Crystal, Symmetry, System, Theory, Remark, E_vac − E_VBM [eV], observed
rock-salt NaF, Fm-3m, "(001) surface, 6.9 Å film", HSE06@PBE, -, 8.61, -
trigonal PtSTe, P3m1, "nanosheet, 1 layer", DFT (LDA), doubtful, 5.01, -
rock-salt PbTe, Fm-3m, "(110) surface, 18.2 Å film", HSE06@PBE, -, 4.91, PbTe (Fm-3m): ionisation energy = 4.9 eV (photoemission threshold)
monoclinic ordered InSe0.5S0.5, C2/m, "nanosheet, 1 layer", DFT (LDA), -, 5.81, -
(10-10)-oriented trigonal Mg3SSe2 surface, P-3m1, 9.8 Å film, HSE06@PBE, -, 4.98, -
(1 0 0)-oriented tetragonal GeSi5 surface, I-4m2, "5.9 Å film, hydrogen-capped", DFT-PBE, -, 4.83, -
trigonal Gd2O2Se (gadolinium oxyselenide), P-3m1, "(11-20) surface, 7.7 Å film", DFT-PBEsol, -, 4.26, -
tetragonal Li4NH (lithium nitride hydride), I4_1/a, "(1 1 0) surface, 6.8 Å film", DFT-PBEsol, -, 3.40, -
rhombohedral GeSb2Se2Te2, R3m, "nanosheet, 1 layer", rev-vdW-DF2, doubtful, 5.35, -
cotunnite-type CaH2, Pnma, "(010) surface, 7.1 Å film", DFT (LDA), -, 4.73, -
rhombohedral ordered In0.5Ga0.5S, R3m, "nanosheet, 1 layer", PBE+D3(BJ), doubtful, 6.20, -
LiAlBr4, Cmmm, "(100) surface, 16.8 Å film", SCAN, -, 6.38, -